Computed values

At the MACE-MPA-0 (machine-learned potential) level, Cu4Li3NaO4 (space group Imm2) shows a ΔEf of -1.20 eV/atom.
According to r²SCAN, tetragonal CsO2 (space group I4/mmm) (remark: doubtful: it includes the strain energy of another functional's geometry) has a ΔEf of -0.84 eV/atom. Experimentally, CsO2 (I4/mmm) has a formation enthalpy of -286.2 kJ/mol, or -0.9888 eV/atom (single crystal, 298 K).
At the GGA-PBEsol level, L12 Ni3Mn (space group Pm-3m) shows a ΔEf of -0.08 eV/atom.
According to r2SCAN+D3(BJ), BiSb3S4Br4 (space group Pm) (remark: doubtful: it includes the strain energy of another functional's geometry) has a ΔEf of -0.67 eV/atom.
At the GGA-PBE level, Rh3Se8 (space group R-3) shows a ΔEf of -0.34 eV/atom.
At the PET-OMat-S (machine-learned potential) level, Al6PSb3As2 (space group Pm) shows a ΔEf of -0.30 eV/atom.
At the LDA level, Ga2AsI (space group Cm) (remark: doubtful: it includes the strain energy of another functional's geometry) shows a ΔEf of -0.22 eV/atom.
According to PBE+D3(BJ), AlGa5Sb2As4 (space group P1) (remark: doubtful: it includes the strain energy of another functional's geometry) has a ΔEf of -0.24 eV/atom.